{"formula": "alpha-alumina", "sg": "R-3c", "case": "Mg–H defect pair (Mg_Al–H_i), net spin 2 μB at charge +2 and 1 μB at charge +1", "xc": "DD-r2SCAN", "remark": "it has rearranged away from the named sites; one charge is never the lowest (negative U)", "configuration coordinate displacement ΔQ for the +2/+1 transition [amu^½ Å]": 1.69, "max. atomic displacement, +2/+1 [Å]": 0.19}
{"formula": "hexagonal lanthanum oxide", "case": "Zr–O defect pair (Zr_La–O_i), charge -1", "xc": "r²SCAN", "remark": "such values missed their lab check, which had only other elements", "initial-state La 3d BE shift vs. the perfect crystal (avg. of 3 atoms, 3.2 Å from defect center) [eV]": 0.20, "initial-state La 3d BE shift vs. the perfect crystal (avg. of 3 atoms, 4.5 Å from defect center) [eV]": -0.11, "initial-state La 3d BE shift vs. the perfect crystal (avg. of 3 atoms, 5.2 Å from defect center) [eV]": -0.47, "initial-state chemical shift of the lanthanum 3d binding energy for one atom 5.6 Å from the centre of the defect, referenced to the perfect lattice [eV]": -0.44}
{"formula": "thermal ALD of Cu onto Cu(111) with alternating Cu(P(CH3)3)(acac) and Al(CH3)3 pulses, precursor first", "case": "doses: 10 Pa for 2 s then 100 Pa for 10 s, with 5 s purges, acac: acetylacetonate", "xc": "a mean-field microkinetic model on r2SCAN+rVV10//rev-vdW-DF2 (worse than guessing on published processes)", "remark": "this model missed its lab check; the model has no sink for the precursor's carbon, so any that stays limits growth; unlimited, CVD-like growth from an endless supply of gas", "net per-cycle Cu growth at 100 °C [atoms/nm²]": 3500}
{"formula": "reaction HF* → F* + H* on Ru/Si-terminated CsCl-type RuSi(110) precovered with 14.4 F per nm²", "case": "0.97 nm² cell", "xc": "optB88-vdW//rev-vdW-DF2", "remark": "the same calculation in rev-vdW-DF2 missed its lab check on clean surfaces' barriers; the surface itself rearranges; the layer rearranges into a lower form than its reference; an adsorbed state may be short-lived; the layer has a lower arrangement that the search missed; counts from the reactant's rearranged layer; the search may have missed a lower arrangement of the layer; may include a further rebuilding of the surface; the layer is metastable", "activation energy from the adsorbed reactant [eV]": 1.59}
{"formula": "amorphous In2O3 (a-In2O3)", "case": "O atom (bonded to 3 In; 3.98 Å from the defect) at an O vacancy holding one H (charge -1; as H on metal; the missing O was bonded to 4 In; nearest metals In at 1.9 Å, In at 2.2 Å, In at 2.4 Å, In at 2.4 Å and In at 3.4 Å)", "xc": "HSE06 on r2SCAN geometries", "remark": "such values missed their lab check; a learned potential made the glass; it may ionize in a larger cell; metals trap two of the electrons, and in HSE06 such forms are almost never as stable as charge +1; includes a lasting rearrangement of the glass", "C_Q (e²qQ/h) of ¹⁷O [MHz]": 5.38}
{"formula": "gas-phase dissociation ScCp2Br⁺ → ScCpBr + Cp⁺", "xc": "ωB97M-V//ωB97X-D3(BJ)", "remark": "not checked against measurements", "dissociation energy (T = 0 K) [eV]": 4.32}
{"formula": "unsaturated bond on a Si atom bonded to three other Si atoms, close to the interface of HfO2 on Si(001)", "case": "0.7 Å into the Si from interface 2, the lower (001) face of Si against HfO2, total charge 0, reaction: Si• + H2S → Si-SH + H", "xc": "RPBE", "remark": "one path at one site in one model; a route with other bond changes is lower; the released atom ends up bonded, not free; not checked against measurements", "transition-state energy, E_TS, with the bare neutral dangling bond and H2S in the gas phase as the energy zero [eV]": 1.36}
{"formula": "rearranged fluorinated wurtzite ZnO(10-10) with surface F, after HF adsorption to a coverage of 0.7 nm⁻²", "case": "reaction HF(g) → HF(surface, split or whole), 1.34 nm² cell", "xc": "rev-vdW-DF2//r2SCAN+rVV10", "remark": "not checked against measurements; a rebuilt layer, which a real surface needn't reach", "mean energy change of the reaction on going from zero to this coverage [eV]": -0.62}
{"formula": "layered hexagonal (held flat) GaN with Mg on 12.5% of the cation sites and Ge on 12.5% of the cation sites", "case": "stress-free, one quasi-random Ga36Mg6Ge6N48 cell", "xc": "r2SCAN+rVV10", "remark": "not checked against measurements", "energy above the wurtzite phase [meV per formula unit]": 414.4}
{"formula": "orthorhombic (Pca2_1) Hf0.5Zr0.5O2(111) ferroelectric capacitor with Ru(0001) electrodes at zero bias", "case": "6 cation planes thick, ordered alloy, hcp Ru strained to fit the film, abrupt single-domain model, polarization counted from cubic fluorite, with Nb in place of the metal of the electrode's first plane at its top interface, polarized toward the top interface, at the interface that the polarization points away from", "xc": "r2SCAN+rVV10", "remark": "not checked against measurements; the film became distorted at an interface", "N_contacts/A for O(film)–Ru(electrode) [per nm²]": 11.0, "shortest contact distance between film O and electrode Ru atoms [Å]": 1.99, "average O(film)–Ru(electrode) bond length [Å]": 2.19, "N_contacts/A for Zr(film)–Ru(electrode) [per nm²]": 17.7, "shortest contact distance between film Zr and electrode Ru atoms [Å]": 2.91, "average Zr(film)–Ru(electrode) bond length [Å]": 3.41}
{"formula": "Si monovacancy in the vicinity of the Si0.75Ge0.25(001)/SiO2 interface with Si0.75Ge0.25 biaxially strained to the Si lattice parameter", "case": "5.0 Å into the Si0.75Ge0.25 from interface 1, at a site bonded to 1 Ge + 3 Si, Fermi level at the VBM of Si0.75Ge0.25, against Si", "xc": "r²SCAN", "remark": "one site in one model; a nearby site is lower; a lower state of another sort isn't counted; not converged with the cell's size; not checked against measurements", "ΔH_f (q = 0) [eV]": 3.30}
{"formula": "Mn on the Si site at the coincidence interface between tetragonal MoSi2(110) and Ta-terminated TaN(0001) in the WC structure", "case": "one solute atom per 0.71 nm², matched at 4:9 surface cells, rotated by 0.1°, TaN strained by 2.8% and 2.5%", "xc": "GGA-PBEsol", "remark": "not checked against measurements; an idealized interface, with no sites tried inside the TaN", "solute binding energy at the most stable site relative to a substitutional site in bulk MoSi2, negative if bound [eV]": -1.38}